{"formula": "amorphous In₃GaZn₂O₈ capped with amorphous HfO₂", "case": "O atom (bonded to 1 W at 1.78 Å and 1 Ga at 1.90 Å with an angle of 133°; bonded to the added W; 2.4 Å into the amorphous In3GaZn2O8 from the interface) at W on In's site with added H (charge +4; 4.5 Å into the amorphous In3GaZn2O8 from the interface) in a stack", "xc": "PBEsol ΔSCF on HSE06 geometries", "remark": "atoms' shifts narrowly missed their lab check; one small model of the interface; includes a wider rearrangement of the stack", "XPS binding-energy shift of O 1s from the same atom's defect-free value [eV]": 1.47, "initial-state component of the O 1s CLS vs. the same atom in the defect-free cell [eV]": 1.40, "final-state component of the O 1s CLS vs. the same atom in the defect-free cell [eV]": 0.07}
{"formula": "amorphous Al₂O₃ capacitor with Mo(110) electrodes and 6.2 excess O atoms per nm²", "case": "O atom (bonded to 1 Al at 1.77 Å and 3 Mo at 2.08 to 2.22 Å; 3.2 Å from the defect's centre; 1.3 Å outside the electrode's outer plane) at C on O's site (0.9 Å outside the electrode's outer plane) in a stack", "xc": "PBEsol ΔSCF on r²SCAN geometries", "remark": "atoms' shifts narrowly missed their lab check; one small model of the interface; the stack has a lower, rebuilt form; includes a wider rearrangement of the stack; atoms move off their sites; the shift's zero is unsure by a few tenths of an eV", "ΔEB(O 1s) relative to the mean EB 3 to 5.5 Å from the metal in amorphous Al₂O₃ without the defect [eV]": -0.54, "O 1s binding energy shift due to initial-state effects, taking as reference the mean line 3 to 5.5 Å from the metal in the defect-free amorphous Al₂O₃ layer [eV]": 0.94, "O 1s core-level shift due to final-state effects, taking as reference the mean line 3 to 5.5 Å from the metal in the defect-free amorphous Al₂O₃ layer [eV]": -1.48}
{"formula": "amorphous In-Ga-Zn-O (In:Ga:Zn = 10:1:1)", "case": "O atom (neighbours In at 2.03 Å (which has 5 O), In at 2.03 Å (6 O), In at 2.12 Å (5 O); 3.04 Å from the defect) at interstitial H (charge -1; as H on metal; nearest metals In at 1.7 Å, Zn at 2.2 Å, Ga at 3.0 Å, In at 3.1 Å and In at 3.5 Å)", "xc": "HSE06 ΔSCF on r²SCAN geometries", "remark": "not checked against measurements; a learned potential made the glass; usually not the lowest form at this charge; includes a lasting rearrangement of the glass; without the cell's charged background, about 0.2 eV higher per unit of positive charge", "O 1s binding energy relative to the average for oxygen in the defect-free film [eV]": -0.44}
{"formula": "HfO₂ on (001)-oriented Si", "case": "added O atom (bonded to 1 H at 0.98 Å and 1 Si at 1.64 Å with an angle of 115°; 0.6 Å into the amorphous HfO2 from the interface) at a Si dangling bond (backed by two Si and one O) with added OH (charge 0; 0.4 Å into the amorphous HfO2 from the interface) in a stack", "xc": "HSE06 ΔSCF", "remark": "atoms' shifts narrowly missed their lab check; one small model of the interface", "O 1s CLS vs. mean BE inside defect-free a-HfO₂ [eV]": 1.17}
{"formula": "glassy In₂O₃", "case": "O atom (neighbours In at 2.01 Å (which has 5 O), In at 2.08 Å (5 O), In at 2.09 Å (5 O); 2.44 Å from the defect) at an O vacancy (charge +2; the missing O was bonded to 3 In; nearest metals In at 2.1 Å, In at 2.2 Å, In at 2.4 Å, In at 2.8 Å and In at 3.3 Å)", "xc": "r²SCAN ΔSCF", "remark": "not checked against measurements; a learned potential made the glass; without the cell's charged background, about 0.2 eV higher per unit of positive charge", "O 1s binding energy relative to the average for oxygen in the defect-free film [eV]": 0.20}
{"formula": "amorphous Ga-Zn-O with Ga:Zn = 1:1", "case": "O atom (of a hydroxyl; neighbours Ga at 1.92 Å (which has 4 O), Ga at 1.95 Å (4 O); H at 0.974 Å; 0.97 Å from the defect) at an O vacancy holding two H (charge +2; as one H on metal and a hydroxyl; the missing O was bonded to 2 Ga and 1 Zn; nearest metals Ga at 1.9 Å, Ga at 1.9 Å, Ga at 3.5 Å, Zn at 3.8 Å and Ga at 3.8 Å)", "xc": "LAK ΔSCF on r²SCAN geometries", "remark": "a learned potential made the glass; includes a lasting rearrangement of the glass; without the cell's charged background, about 0.2 eV higher per unit of positive charge", "O 1s binding energy relative to the average for oxygen in the defect-free film [eV]": 2.01}
{"formula": "amorphous InGaZnO₄ capped with amorphous Al₂O₃", "case": "O atom (bonded to 1 S at 1.54 Å, 1 Al at 1.87 Å and 1 In at 2.43 Å; bonded to the added S; at the interface) at an O vacancy with added S (charge +6; 0.9 Å into the amorphous InGaZnO4 from the interface) in a stack", "xc": "PBEsol ΔSCF on HSE06 geometries", "remark": "atoms' shifts narrowly missed their lab check; one small model of the interface; includes a wider rearrangement of the stack; an unsure alignment; atoms move off their sites", "XPS binding-energy shift of O 1s from the same atom's defect-free value [eV]": 3.84, "initial-state component of the O 1s CLS vs. the same atom in the defect-free cell [eV]": 3.09, "final-state component of the O 1s CLS vs. the same atom in the defect-free cell [eV]": 0.75}
{"formula": "tetragonal zirconium silicate (ZrSiO₄)", "sg": "I4₁/amd", "case": "complex of lanthanum substituting for zirconium and phosphorus substituting for silicon, charge -2, atom: O with 1 P at 1.57 Å, 1 Zr at 2.25 Å and 1 La at 2.35 Å, 1.5 Å from the defect", "xc": "r²SCAN ΔSCF", "remark": "such values missed their lab check", "change in oxygen 1s binding energy from its perfect-crystal value [eV]": -0.46, "initial-state component of the oxygen 1s XPS chemical shift, referenced to the defect-free host [eV]": -0.42, "core-hole screening component of the oxygen 1s XPS chemical shift vs. the defect-free crystal [eV]": -0.04}
{"formula": "hydroxylated (0001) surface of hexagonal La₂O₃ with 10.0 OH groups per nm²", "case": "O atom (bonded to H and C, and to La of the surface; donating an H bond to O) of intact adsorbed HCOOH, 0.83 nm⁻² coverage", "xc": "PBEsol ΔSCF on r²SCAN+rVV10 geometries", "remark": "not checked against measurements; one of several forms of this termination; the surface is metastable, as it has a lower form; at best metastable, as a reacted form is lower; a bond of the surface opens; a little less sure, as it converged slowly", "change in oxygen 1s binding energy from that of oxygen bonded to hydrogen and carbon in HCOOH vapor [eV]": -4.80}
{"formula": "SiO₂/Si₀.₇₅Ge₀.₂₅(001) strained to Si", "case": "O atom (bonded to 2 Si at 1.60 Å with an angle of 164°; 5.5 Å from the defect's centre; 3.6 Å into the amorphous SiO2 from the interface) at interstitial H (charge +1; 4.8 Å into the amorphous SiO2 from the interface) in a stack", "xc": "PBEsol ΔSCF on HSE06 geometries", "remark": "atoms' shifts narrowly missed their lab check; one small model of the interface; the alloy is an ordered stand-in", "O 1s CLS vs. mean BE inside defect-free a-SiO₂ [eV]": 0.47, "initial-state contribution to the O 1s core-level shift relative to the mean line position inside defect-free amorphous SiO₂ [eV]": 0.50, "final-state shift ΔEFS(O 1s) vs. the mean line inside a-SiO₂ without the defect [eV]": -0.03}
{"formula": "hydroxylated β-Ga2O3(010), with 5.8 terminal OH and 5.8 bridging OH per nm²", "case": "O atom (in C4H10GaO; bonded to C and Ga, and to Ga of the surface; accepting an H bond from O) of the adsorbed product of the step O-GaEt2* + N2O → O-GaEt(OEt)* + N2 (earlier: GaEt3 binds at O-H and loses Et as C2H6), coverage 0.73 per nm²", "xc": "PBEsol ΔSCF on r²SCAN+rVV10 geometries", "remark": "not checked against measurements; the product may have lower forms", "EB(O 1s) − EB(O 1s, O bonded to N in N₂O gas) [eV]": -4.89}
{"formula": "Mo(110)/m-HfO₂(010)/Mo(110) MIM structure with 5.6 added oxygen atoms per nm²", "case": "O atom (bonded to 3 Hf at 2.04 to 2.13 Å; 2.6 Å from the defect's centre; 3.8 Å into the monoclinic HfO2(010) from the electrode's outer plane) at interstitial H (1.6 Å into the monoclinic HfO2(010) from the electrode's outer plane) in a stack", "xc": "PBEsol ΔSCF on r²SCAN geometries", "remark": "atoms' shifts narrowly missed their lab check; one small model of the interface; the shift's zero is unsure by a few tenths of an eV", "BE(O 1s) − mean BE(O 1s in defect-free monoclinic HfO₂(010), 3–5.5 Å from the metal) [eV]": -0.38, "initial-state component of the O 1s CLS vs. the mean line in pristine m-HfO₂(010) at 3–5.5 Å from the metal [eV]": -0.36, "final-state relaxation contribution to the O 1s binding energy shift relative to the average for atoms 3 to 5.5 Å from the metal in pristine monoclinic HfO₂(010) [eV]": -0.02}
{"formula": "rhombohedral LaAlO3", "sg": "R-3c", "case": "N on O's site next to a vacancy of Al, charge +2, atom: O with 1 N at 1.28 Å and 4 La at 2.67 to 3.00 Å, 1.3 Å from the defect", "xc": "r²SCAN ΔSCF", "remark": "such values missed their lab check; less sure, as charge may have moved towards the hole", "change in oxygen 1s binding energy from its perfect-crystal value [eV]": 3.61, "core-hole screening component of the oxygen 1s XPS chemical shift vs. the defect-free crystal [eV]": -0.51}
{"formula": "Mo(110) surface with a 1/2 ML (2×1) oxygen overlayer in threefold sites", "case": "O atom (bonded to Mo, and to 3 Mo of the surface) of intact adsorbed MoOCl4, 0.89 nm⁻² coverage", "xc": "RPBE ΔSCF on r²SCAN+rVV10 geometries", "remark": "not checked against measurements; partly dissociated, with a bond stretched by over 18%; at best metastable, as a reacted form is lower", "BE(O 1s) + Φ(adsorbate-free surface) − BE(O 1s, O bonded to Mo in MoOCl₄ gas) [eV]": -3.29}
{"formula": "gaseous formaldehyde (HCHO)", "case": "O atom (bonded to C), gas phase, single molecule", "xc": "CCSD(T) with a fixed core hole on r²SCAN+rVV10 geometries", "ΔEB(O 1s) relative to O bound to 2 H in H₂O(g) [eV]": -0.37}
{"formula": "amorphous In₂O₃ capped with amorphous HfO₂", "case": "O atom (bonded to 1 N at 1.31 Å and 2 In at 2.26 to 2.34 Å; bonded to the added N; 1.7 Å into the amorphous In2O3 from the interface) at an O vacancy with 2 N in place of 2 O beside it (charge +5; spin moment 1 μB; 0.7 Å into the amorphous In2O3 from the interface) in a stack", "xc": "PBEsol ΔSCF on HSE06 geometries", "remark": "atoms' shifts narrowly missed their lab check; one small model of the interface; the mean of any spin-split line; includes a wider rearrangement of the stack; an unsure alignment; atoms move off their sites; the defect has rebonded away from its first site", "XPS binding-energy shift of O 1s from the same atom's defect-free value [eV]": 1.81}
{"formula": "monoclinic-phase HfO₂(010) between two W(110) electrodes", "case": "added O atom (bonded to 5 W at 1.93 to 2.31 Å; 2.5 Å into the electrode from the electrode's outer plane) at interstitial O (2.5 Å into the electrode from the electrode's outer plane) in a stack", "xc": "LAK ΔSCF on r²SCAN geometries", "remark": "atoms' shifts narrowly missed their lab check; one small model of the interface; the shift's zero is unsure by a few tenths of an eV; includes this model's interface dipole", "BE(O 1s) − mean BE(O 1s in defect-free monoclinic HfO₂(010), 3–5.5 Å from the metal) [eV]": 1.15}
{"formula": "TaN–monoclinic HfO₂–TaN junction with all three layers (001)-oriented", "case": "O atom (bonded to 2 Hf at 2.00 to 2.20 Å and 1 Ta at 2.02 Å; 3.7 Å from the defect's centre; 1.8 Å into the monoclinic HfO2(001) from the electrode's outer plane) at Al on Hf's site (3.2 Å into the monoclinic HfO2(001) from the electrode's outer plane) in a stack", "xc": "LAK ΔSCF on r²SCAN geometries", "remark": "atoms' shifts narrowly missed their lab check; one small model of the interface; the stack has a lower, rebuilt form; includes a wider rearrangement of the stack; atoms move off their sites; the shift's zero is unsure by a few tenths of an eV", "BE(O 1s) − mean BE(O 1s in defect-free monoclinic HfO₂(001), 3–5.5 Å from the metal) [eV]": -0.65}
{"formula": "amorphous In-Zn-O with In:Zn = 2:1", "case": "O atom (of a hydroxyl; neighbours In at 2.20 Å (which has 5 O), In at 2.32 Å (6 O), In at 2.41 Å (6 O); H at 1.027 Å; 1.03 Å from the defect) at an O vacancy holding two H (charge +2; as one H on metal and a hydroxyl; the missing O was bonded to 2 In and 2 Zn; nearest metals Zn at 2.2 Å, In at 2.2 Å, Zn at 2.3 Å, In at 2.6 Å and In at 2.9 Å)", "xc": "HSE06 ΔSCF on r²SCAN geometries", "remark": "a learned potential made the glass; includes a lasting rearrangement of the glass; without the cell's charged background, about 0.2 eV higher per unit of positive charge", "O 1s binding energy relative to the average for oxygen in the defect-free film [eV]": 1.16}
{"formula": "GeO₂ on (001)-oriented Ge", "case": "O atom (bonded to 2 Ge at 1.74 to 1.76 Å with an angle of 151°; 3.0 Å from the defect's centre; 1.3 Å into the amorphous GeO2 from the interface) at an O vacancy (charge 0; 0.1 Å into the amorphous GeO2 from the interface) in a stack", "xc": "HSE06 ΔSCF", "remark": "atoms' shifts narrowly missed their lab check; one small model of the interface", "O 1s CLS vs. mean BE inside defect-free a-GeO₂ [eV]": -0.72}
{"formula": "Si₄O₅N₂ on (001)-oriented Si", "case": "O atom (bonded to 3 Si at 1.77 to 1.93 Å; 2.6 Å from the defect's centre; 0.6 Å into the Si from the interface) at interstitial H (charge +1; 0.1 Å into the Si from the interface) in a stack", "xc": "r²SCAN ΔSCF on HSE06 geometries", "remark": "atoms' shifts narrowly missed their lab check; one small model of the interface; includes a wider rearrangement of the stack; atoms move off their sites; includes this model's interface dipole", "O 1s CLS vs. mean BE inside defect-free a-Si₄O₅N₂ [eV]": 0.99}
{"formula": "amorphous In-Ga-O with In:Ga = 1:5", "case": "O atom (of a hydroxyl; neighbours Ga at 1.86 Å (which has 4 O), In at 2.11 Å (6 O); H at 0.986 Å; 0.99 Å from the defect) at interstitial H (charge -1; as a hydroxyl; nearest metals Ga at 2.2 Å, Ga at 2.4 Å, In at 2.7 Å, In at 3.0 Å and Ga at 3.2 Å)", "xc": "r²SCAN ΔSCF", "remark": "a learned potential made the glass; metals trap two of the electrons, and in HSE06 such forms are almost never as stable as charge +1; includes a lasting rearrangement of the glass; without the cell's charged background, about 0.2 eV higher per unit of positive charge", "O 1s binding energy relative to the average for oxygen in the defect-free film [eV]": 0.66}
{"formula": "amorphous In-Ga-Zn oxide (In:Ga:Zn = 1:4:1)", "case": "O atom (neighbours Ga at 1.88 Å (which has 4 O), Ga at 1.92 Å (4 O), Ga at 1.95 Å (5 O); 2.45 Å from the defect) at an O vacancy holding one H (charge -1; as H on metal; the missing O was bonded to 2 Ga and 1 Zn; nearest metals Ga at 1.3 Å, Ga at 1.7 Å, Zn at 2.1 Å, Ga at 3.0 Å and Ga at 3.5 Å)", "xc": "LAK ΔSCF on r²SCAN geometries", "remark": "not checked against measurements; a learned potential made the glass; metals trap two of the electrons, and in HSE06 such forms are almost never as stable as charge +1; without the cell's charged background, about 0.2 eV higher per unit of positive charge", "O 1s binding energy relative to the average for oxygen in the defect-free film [eV]": 0.66}
{"formula": "amorphous In-Zn oxide (In:Zn = 1:3)", "case": "O atom (of a hydroxyl; neighbours Zn at 2.01 Å (which has 4 O), Zn at 2.01 Å (5 O), Zn at 2.04 Å (4 O); H at 0.971 Å; 0.97 Å from the defect) at interstitial H (charge +1; as a hydroxyl; nearest metals Zn at 2.2 Å, Zn at 2.3 Å, Zn at 2.5 Å, Zn at 2.7 Å and Zn at 2.7 Å)", "xc": "HSE06 ΔSCF on r²SCAN geometries", "remark": "a learned potential made the glass; without the cell's charged background, about 0.2 eV higher per unit of positive charge", "O 1s binding energy relative to the average for oxygen in the defect-free film [eV]": 1.75}